Computed values

Compound & Symmetry & Method & Static relative permittivity \\
\hline
Li2RbF3 & No. 139 & DFT-PBEsol & 8.1 \\